Calculated properties

bare Mo(110), surface Mo atom (bonded to 10 Mo, and to W and 2 Cl of the adsorbate; 0.1 Å above the adsorbate-free surface's top heavy atom) beside intact adsorbed WOCl4, coverage 0.89 per nm²
functional: RPBE ΔSCF on r²SCAN+rVV10 geometries
remark: its lab check passed, but had no case like this; partly dissociated, with a bond stretched by over 18%; at best metastable, as a reacted form is lower
BE(Mo 3d5/2) relative to the Fermi edge with single-line experimental calibration: 227.91 eV
binding energy offset of the molybdenum 3d5/2 photoemission peak from the substrate's own peak: 0.01 eV

bare Co(0001), Mo atom (bonded to O and 4 Cl, and to 2 Co of the surface) of intact adsorbed MoOCl4, coverage 1.19 per nm²
functional: r²SCAN ΔSCF on r²SCAN+rVV10 geometries
remark: its lab check passed, but had no case like this; its calibration, in a metal, may not carry over; at best metastable, as a reacted form is lower; about the mean of a spin-split line; may include a change of magnetic state; less sure for a transition metal in a compound
BE(Mo 3d5/2) relative to the Fermi edge with single-line experimental calibration: 228.51 eV

clean anatase TiO2(101), Mo atom (bonded to O and 4 Cl, and to O of the surface) of intact adsorbed MoOCl4, surface coverage 0.86 nm⁻²
functional: r²SCAN ΔSCF on r²SCAN+rVV10 geometries
remark: its lab check passed, but had no case like this; partly dissociated, with a bond stretched by over 18%; its calibration, in a metal, may not carry over; at best metastable, as a reacted form is lower; less sure, as electrons probably drifted into a level that the hole pulls down; functionals disagree widely; less sure for a transition metal in a compound
binding energy E_b of the molybdenum 3d5/2 level with respect to the vacuum level of the surface without adsorbates (calibrated to one measured line): 238.32 eV

bare Si(100) p(2×2) surface with tilted dimers, Mo atom (bonded to 5 Cl) of intact adsorbed MoCl5, surface coverage 0.85 nm⁻²
functional: HSE06 ΔSCF on r²SCAN+rVV10 geometries
remark: its lab check passed, but had no case like this; may be in another magnetic state; its calibration, in a metal, may not carry over; at best metastable, as a reacted form is lower; less sure, as electrons probably drifted into a level that the hole pulls down; about the mean of a spin-split line; less sure for a transition metal in a compound
binding energy E_b of the molybdenum 3d5/2 level with respect to the vacuum level of the surface without adsorbates (calibrated to one measured line): 234.16 eV

Ge(100)-(2×1), with one H on each dimer atom, Mo atom (in Cl2MoO2; bonded to 2 O and 2 Cl, and to Ge of the surface) of reacted MoO2Cl2 (inserted into a surface Ge-Ge bond), coverage 0.78 per nm²
functional: PBEsol ΔSCF on r²SCAN+rVV10 geometries
remark: its lab check passed, but had no case like this; its calibration, in a metal, may not carry over; other products may be lower; less sure, as electrons probably drifted into a level that the hole pulls down; less sure for a transition metal in a compound
binding energy E_b of the molybdenum 3d5/2 level with respect to the vacuum level of the surface without adsorbates (calibrated to one measured line): 235.32 eV